Calculated properties

Ag2Ni6Rh7Al [I-42m]; GGA-PBEsol; density 10.72 g/cm³; mean distance to the nearest neighbour 2.596 Å; lattice constant a 5.213 Å; lattice constant c 14.99 Å; mean distance from Al to its 12 nearest neighbours 2.601 Å; mean distance from Rh to its 12 nearest neighbours 2.614 Å